Computed values

ordered In0.25Sc0.75N in Imm2, orthorhombic, in the GaSc3N4 lattice by PET-MAD-S 1.6 (machine-learned potential) -> bulk modulus 203 GPa